Simulation summary

| Compound | Symmetry | Functional | Mean atomic volume [Å³ per atom] |
|---|---|---|---|
| BaBiSb | P21/m | r2SCAN+rVV10 | 36.3 |
| Sr3Ca2Ag | P-1 | r²SCAN | 43.4 |
| Hf2Rh5As | Pbam | r²SCAN | 15.1 |
| ordered YSb0.5As0.5 | P63/mmc | r2SCAN+rVV10 | 27.2 |
| Cs4AuI2Br | P2/m | r2SCAN+rVV10 | 51.2 |
| Fr2TlNbO4 | I-4 | r²SCAN | 25.1 |
| CoPt4Cu | P4/mmm | r²SCAN | 14.0 |
| Rb3AlP2 | Ibam | r2SCAN+rVV10 | 31.2 |
| Ba5V5O14 | C2 | r2SCAN+U | 14.5 |
| BaSrGa2Ge2 | P63/mmc | r²SCAN | 26.4 |
| La2CdO4 | C2/m | r²SCAN | 17.6 |
| Pa3IBr7 | P3m1 | r2SCAN+rVV10 | 31.9 |